First-principles data

crystal & symmetry & case & functional & remark & result & observed \\
\hline
LiAuRb₂Se₂ & C2/m & - & PET-OMAD-S (machine-learned potential) & without LO-TO splitting & ω_max(Γ) 534 cm⁻¹ & - \\
CdAgCuSiS₂Te₂ & C2 & - & r2SCAN meta-GGA & - & effective mass of electrons 0.16 m_e & - \\
He (helium) & Pm-3n & - & rVV10 & doubtful: two programs disagree under rVV10; without LO-TO splitting & ω_max(Γ) 172 cm⁻¹ & - \\
Rb₂N₂F & C2/m & - & optPBE-vdW & - & electronic DOS in a window of about ±0.4 eV centered on the Fermi energy 0.449 states/eV per atom & - \\
MgCa₇Si₄ & P-43m & - & r2SCAN meta-GGA & doubtful & orientationally averaged effective hole mass (harmonic average) 0.801 m_e & - \\
Sn₂TiSrBa₂O₉ & P-3m1 & - & RS-DDH & - & calculated bandgap 5.05 eV & - \\
PbSe₂ (lead diselenide) & I4/mcm & P = 0.5 GPa & DFT-LDA & - & calculated bandgap 0.00 eV & - \\
ScLaS₂ & R-3m & constrained to the LaYS₂ lattice & SevenNet-l3i5 (machine-learned potential) & - & lowest zone-center optical phonon frequency (negative if imaginary) 73.15 cm⁻¹ & - \\
ZnInPS & R3m & - & r2SCAN meta-GGA & doubtful & direction-averaged optical dielectric constant 7.301; average lattice thermal conductivity at 300 K 13.50 W/m·K; κph(300 K) perpendicular to the c axis 12.42 W/m·K; c-axis component of the lattice thermal conductivity tensor at 300 K 15.68 W/m·K; κl,avg (300 K, no isotope scattering) 13.72 W/m·K; directionally averaged long-wavelength refractive index 2.702 & - \\
PtCu₄ & C2/m & - & vdW-DF3-opt2 & doubtful: it includes the strain energy of another functional's geometry & enthalpy of formation -0.09 eV/atom & - \\
SnAl₅Fe₄Mn₂ & Imm2 & - & MACE-MPA-0 (machine-learned potential) & - & enthalpy of formation -0.09 eV/atom & - \\
CoAgCuBr₄ & I-4 & uniaxial strain ε = -1.5% along [110] & HSE06 hybrid DFT & - & lowest zone-center optical phonon frequency (negative if imaginary) 36.28 cm⁻¹ & - \\
Pb₃As₄ & P-43m & - & r2SCAN meta-GGA & - & electronic DOS in a window of about ±0.2 eV centered on the Fermi energy 0.108 states/eV per atom & - \\
W₅Nb & P-3m1 & - & r2SCAN meta-GGA & - & cell volume per atom 16.2 Å³ per atom & - \\
HgCu₂SiSeS₂Te & Cm & uniaxial strain ε = -1.5% along [100] & r2SCAN meta-GGA & without LO-TO splitting & ω_max(Γ) 458 cm⁻¹ & - \\
Ir₂Mn & Cmmm & - & GGA-PBEsol & - & incompressibility 199 GPa & - \\
AlGaPbO₄ & P4/nbm & - & B3LYP & - & lowest zone-center optical phonon frequency (negative if imaginary) -87.95 cm⁻¹ & - \\
Pt₃Ba & R-3m & uniaxial strain ε = -3% along [11-20] & MACE-MPA-0 (machine-learned potential) & - & cell volume per atom 24.7 Å³ per atom & - \\
CuInS₂ (copper indium disulfide) & P3m1 & - & AM05 & doubtful: it includes the strain energy of another functional's geometry & relative energy vs. the I-42d polymorph 75.92 meV/atom & - \\
hexagonal digallium trisulfide & - & (0001) biaxial strain, ε = +2% & GW (G0W0 from PBEsol) & - & calculated bandgap 3.05 eV & unstrained Ga2S3 (Cc): band gap = 3.4 eV \\
NiPtLa₂N & P4/mmm & - & r2SCAN meta-GGA & without LO-TO splitting & ω_max(Γ) 668 cm⁻¹ & - \\
CaSr₃O₄ & Pm-3m & - & HSE06 hybrid DFT & - & cell volume per atom 16.4 Å³ per atom & - \\
Y₂MgF₈ & C2/m & uniaxial strain ε = -1.5% along [010] & r²SCAN+D3(BJ)-ATM & - & cell volume per atom 12.7 Å³ per atom & - \\
LiGaS2 & I-42d & - & PET-OMat-S (machine-learned potential) & without LO-TO splitting & ω_max(Γ) 367 cm⁻¹ & - \\
Ca2La4Pb2ON & I4/mmm & - & r2SCAN meta-GGA & - & enthalpy of formation -1.37 eV/atom & - \\
GaHfCo₂ & P4/mmm & - & MACE-MPA-0 (machine-learned potential) & - & cell volume per atom 13.6 Å³ per atom & - \\
TiMoS3Se & P3m1 & - & r²SCAN+D3(BJ) & - & a-axis lattice constant 3.280 angstrom; length of lattice vector c 12.29 angstrom; crystallographic density Dx 4.626 g cm⁻³; average distance from each atom to its closest neighbor 2.435 angstrom & - \\
ThHfCl₈ & I-4m2 & (110) biaxial strain, ε = +1.5% & r2SCAN meta-GGA & - & ΔE vs. the undeformed cell 1.887 meV/atom; mean in-plane stress σ∥ (positive = tensile) 0.776 GPa & - \\
Sb₄Te₄SeS & P2/m & - & MACE-MPA-0+D3(BJ) (machine-learned potential) & - & lowest zone-center optical phonon frequency (negative if imaginary) 49.68 cm⁻¹ & - \\
Zn₂CdS₃ & P3m1 & - & GLLB-SC & - & effective mass of electrons 0.19 m_e & - \\
ScV2N3 & Immm & on the lattice of ScTi2N3 & r2SCAN meta-GGA & - & electronic DOS in a window of about ±0.2 eV centered on the Fermi energy 0.678 states/eV per atom; Drude plasma energy ħω_p averaged over directions 4.459 eV; bulk resistivity × MFP, directional mean 8.639 10⁻¹⁶ Ω m² & - \\
Hf₃S₃Se₂Te & Cm & - & r²SCAN+D3(BJ) & - & a-axis lattice constant 14.24 angstrom; unit cell dimension b 3.727 angstrom; length of lattice vector c 8.852 angstrom; crystallographic density Dx 6.760 g cm⁻³; average distance from each atom to its closest neighbor 2.595 angstrom; β angle of the conventional unit cell 106.4 degrees & - \\